PBE predicts that Co$_6$TaGeSi [P$\bar{6}$] (no spin) has a density of electronic states g(E) within roughly 0.2 eV on either side of the Fermi level of 1.243 states/eV per atom.
PBEsol gives BaSrTi$_2$S$_6$ [P4/mmm] a density of electronic states g(E) within roughly 0.2 eV on either side of the Fermi level of 0.266 states/eV per atom.
RPBE predicts that RhCo$_4$Ag [P$\bar{6}$] (+4.5% biaxial strain in the (10-10) plane) has a density of electronic states g(E) within roughly 0.2 eV on either side of the Fermi level of 1.035 states/eV per atom, a spin polarization near the Fermi level of -70.04 %, a maximum site-projected spin moment of 1.865 Bohr magnetons, a strain energy of 43.06 meV/atom and a ⟨σ$_∥$⟩ (tension positive) of 10.65 GPa.
PBEsol predicts that Li$_2$FeTe$_2$ [P$\bar{4}$m2] (remark: not the ground state) has a density of electronic states g(E) within roughly 0.2 eV on either side of the Fermi level of 0.891 states/eV per atom, a spin polarization near the Fermi level of -85.08 % and a maximum site-projected spin moment of 3.222 Bohr magnetons.
LDA gives CaAgAs [P6$_3$/mmc] (on the lattice of SrAgAs) (remark: doubtful) a density of electronic states g(E) within roughly 0.2 eV on either side of the Fermi level of 0.036 states/eV per atom.
PBE gives ZrTiGe$_2$ [P$\bar{6}$m2] (started as P3m1) a density of electronic states g(E) within roughly 0.2 eV on either side of the Fermi level of 0.238 states/eV per atom and an E − E(P$\bar{6}$m2) of 0.37 meV/atom.
PBEsol predicts that CaPb$_2$ [P6$_3$/mmc] (-3% biaxial strain in the (0001) plane) has a density of electronic states g(E) within roughly 0.2 eV on either side of the Fermi level of 0.487 states/eV per atom, a strain energy of 19.64 meV/atom and a ⟨σ$_∥$⟩ (tension positive) of -2.756 GPa.
optB88-vdW gives Sn$_2$Si$_3$C$_4$Ge [R3m] (at 3 GPa) a density of electronic states g(E) within roughly 0.2 eV on either side of the Fermi level of 0.183 states/eV per atom.